Q: What does r²SCAN give for an O atom (bonded to 2 In, 1 Ga and 1 Zn; 2.94 Å from the defect) at an O vacancy (charge +2; the missing O was bonded to 2 In and 2 Ga; nearest metals Ga at 2.0 Å, Ga at 2.3 Å, In at 2.5 Å, In at 2.5 Å and Ga at 3.0 Å) in a-InGaZnO4 obtained at a quenching rate of 3 K ps⁻¹ (remark: not checked against measurements; a learned potential made the glass; without the cell's charged background, about 0.2 eV higher per unit of positive charge; with the core hole its sign may differ)?
A: The initial-state oxygen 1s core-electron binding energy minus its mean value in the film without defects is 0.43 eV and the initial-state chemical shift of the O 1s XPS binding energy from the same atom's defect-free value is 0.15 eV.